Task: estimate the r²SCAN result for LaZn3N3 (space group P63/mmc).
Answer: density ρ 6.72 g/cc, energy above the convex hull of competing phases 14 meV atom⁻¹ and E_coh per atom 3.72 eV atom⁻¹

Experimentally, GeF2 (P212121) has a density of 3.64 g/cm³ (orthorhombic, 298 K) and a cohesive energy of 4.19 eV per atom (heats of formation).
Q: What does r²SCAN+rVV10 give for GeF₂ (germanium difluoride) (space group P2₁2₁2₁, no. 19)?
A: The density ρ is 4.02 g/cc, the energy above the convex hull of competing phases is 21 meV atom⁻¹ and the E_coh per atom is 4.15 eV atom⁻¹.

Task: estimate the r²SCANh result for ZnAl₃₁As₃₁Po (space group R3m, no. 160).
Answer: density ρ 3.87 g/cc and energy above the convex hull of competing phases 18 meV atom⁻¹

Q: What does r²SCAN give for BeSiSb₂ (space group I4̄2d, no. 122)?
A: The density ρ is 4.74 g/cc and the E_coh per atom is 3.36 eV atom⁻¹.